First-principles data

## ordered In0.75Al0.25As (P-43m), (210) surface plane, a half layer of In termination above As, from the bulk band edges
r2SCAN+rVV10 results
E_vac − E_CBM: 4.49 eV

## stannite-type silver zinc tin sulfide, Sr_{Ag}, in the growth environment that most promotes this defect
r2SCAN with HSE06 band edges results
E_form (EF at midgap): 1.12 eV

## PdBa2F6 (Cmce), V_{F}^{0}, Wyckoff site 16g, x = 0.08, y = 0.16, z = 0.84, fluorine-rich environment
r2SCAN meta-GGA results
E_form: 4.14 eV

## Zn3V2O8 (Cmce), (130) surface, ending in O (out of ZnO2) over O (out of VO), Zn, half a plane of O, V (out of VO), O, ZnO (out of ZnO2) and O, from the bulk band edges
r2SCAN meta-GGA results
E_vac − E_VBM: 8.28 eV

## Cu2Y2O5 (Pnma), (001) surface plane, CuO2 termination above Y2CuO3, from the bulk band edges
r2SCAN meta-GGA results
E_vac − E_CBM: 3.98 eV

## Ca4CN4 (Pnma), (102) surface plane, N (out of CaN2) termination above C (out of CaC), Ca (out of CaC), CaN, CaCN2, CaN (out of CaN2) and N
r2SCAN meta-GGA results
E_surf: 0.89 J m⁻²

## SnAsSe4 (C2/m)
r2SCAN+rVV10 results
cell volume per atom: 24.7 Å³ per atom

## AlHg2AgTe4 (I-42m), V_{Hg}
r2SCAN+rVV10 with HSE06 band edges results
transition level (-2/0) above Ev: 0.19 eV
transition level (-2/0) below Ec: 0.78 eV

## distorted infinite-layer FeCaO2, (101) surface plane, O termination above Fe
r2SCAN+U results
direction-averaged surface stress (tensile positive): -0.8 N/m

## InSbS3 (Pnma), Mg_{In}, in the growth environment that most promotes this defect
r2SCAN+rVV10 with HSE06 band edges results
remark: further charges may be stable
formation energy (charge +3, Fermi level at VBM): -0.90 eV
formation energy (charge +1, Fermi level at VBM): 0.40 eV
formation energy (charge -1, Fermi level at VBM): 1.46 eV

## GaInAsP (R3m), (01-18) surface plane, InP termination above GaAs, from the bulk band edges
r2SCAN+rVV10 results
E_vac − E_CBM: 4.46 eV

## W2CuBiO8 (P-1), V_{Bi}
HSE06 hybrid DFT results
triple acceptor level (-3/-2) above Ev: 0.60 eV
triple acceptor level (-3/-2) below Ec: 1.75 eV